DFT results

With rev-vdW-DF2, we obtain for CH3CHC adsorbed on the N/Ti termination of TiN(100) a closest C(ads)–N(surf) contact of 1.40 angstrom, a closest C(ads)–Ti(surf) contact of 2.11 angstrom, a longest C-C bond length in the adsorbate of 1.50 angstrom and a r(C–H) within the adsorbate of 1.10 angstrom.